At the LAK on r2SCAN geometries level, an O atom (bonded to 1 Ga and 2 Zn; 3.32 Å from the defect) at interstitial H (charge -1; as H on metal; nearest metals Zn at 1.6 Å, Zn at 1.8 Å, In at 2.7 Å, Zn at 3.2 Å and Zn at 3.6 Å) in InGaZnO₄ (amorphous, quench rate = 270 K/ps) (remark: such values missed their lab check; a learned potential made the glass; the structure isn't a minimum in HSE06; usually not the lowest form at this charge) shows a ¹⁷O NMR quadrupolar coupling parameter C_Q of 4.71 MHz.